First-principles data

## perovskite CaTiO₃ with 1 Y_Ti and 1 Ta_Ti substitutions in 8 formula units, lowest-energy config. found, stress = 0, SG P1, pseudocubic a ≤ b ≤ c, single domain, 0 K, const. strain
r2SCAN+rVV10 with PBEsol's Born charges and ε∞ results
remark: this method missed its lab check; a very soft mode makes the permittivity uncertain along one axis; the cell is polar, so this may be a frozen ferroelectric's response; r2SCAN+rVV10 overestimates undoped CaTiO3's permittivity
mean static permittivity: 146
static permittivity along a: 107
static permittivity along b: 250
static permittivity along c: 81.1

## clean C54-TiSi₂(001), surface Ti atom (bonded to 8 Si, and to F of the adsorbate; 0.1 Å above the adsorbate-free surface's top heavy atom; one of 2 alike) beside intact adsorbed BF3, surface coverage 0.64 nm⁻²
r2SCAN ΔSCF on r2SCAN+rVV10 geometries results
remark: its lab check passed, but had no case like this; the thin slab distorts; the surface is metastable, as it has a lower form; its calibration, in a metal, may not carry over
core-level Ti 2p3/2 binding energy (from the Fermi level, calibrated to one measured line): 454.13 eV

## gas-phase reaction CrO2Et2 → CrO2Et + Et
ωB97M-V//PBE0-D3(BJ) results
remark: unsure, as CCSD(T) disagrees
bond dissociation enthalpy at 298 K: 172.9 kJ/mol
Gibbs energy of reaction at 298 K and 1 bar: 116 kJ/mol
Gibbs energy of reaction at 500 K and 1 bar: 76 kJ/mol
Gibbs energy of reaction at 700 K and 1 bar: 36 kJ/mol

## AlCl-covered Al-terminated θ-CuAl₂(001), slab area 1.46 × 10⁻¹⁴ cm² per cell
r2SCAN+rVV10//rev-vdW-DF2 results
remark: not checked against measurements
mean adsorption energy per adsorbate (negative if bound) (0.7 per nm²): -2.00 eV
mean adsorption energy per adsorbate (negative if bound) (2.7 per nm²): -2.35 eV
mean adsorption energy per adsorbate (negative if bound) (4.1 per nm²): -2.34 eV
mean adsorption energy per adsorbate (negative if bound) (8.2 per nm²): -2.36 eV
mean adsorption energy per adsorbate (negative if bound) (8.9 per nm²): -2.26 eV
mean adsorption energy per adsorbate (negative if bound) (9.6 per nm²): -2.19 eV

## WCl5 adsorbed on bare anatase TiO2(101), coverage 0.86 per nm², intact
r2SCAN+rVV10 results
remark: not checked against measurements
adsorption energy (negative if bound): -2.22 eV

## Al2O3 on Si(001), O atom (bonded to 1 Si at 1.68 Å and 2 Al at 1.91 to 1.99 Å; 1.8 Å from the defect's centre; 1.2 Å into the amorphous Al2O3 from the interface) at an O vacancy (charge 0; 0.2 Å into the amorphous Al2O3 from the interface) in a stack
hybrid DFT (HSE06) results
remark: one small model of the interface; includes a wider rearrangement of the stack
intrinsic-atomic-orbital (IAO) charge of O (ground state): -0.85 e

## amorphous 3:1:1 indium-gallium-zinc oxide, O atom (bonded to 2 In and 2 Ga; 3.61 Å from the defect) at interstitial H (charge +1; as a hydroxyl; nearest metals In at 2.4 Å, In at 2.5 Å, In at 2.6 Å, Ga at 3.1 Å and In at 3.1 Å)
LAK on r2SCAN geometries results
remark: such values missed their lab check; a learned potential made the glass
quadrupole coupling C_Q of ¹⁷O: 4.12 MHz

## wet-etch step in which aqueous F⁻ with NH₄⁺ cleaves the Si-Si bond of Si(OH)₃-SiH₃ (cluster model of Si), 3 additional explicit water molecules, 1 M preassociated etchant, associative pathway
PBE0-D3(BJ)/SMD//B3LYP-D4 results
remark: this method missed its lab check
Gibbs energy barrier at 25 °C (largest rise from the reactants or any minimum reached first): 56.8 kJ/mol
log10 of the Eyring rate per bond in s⁻¹ (25 °C, 1 mol/L of preassociated etchant): 2.8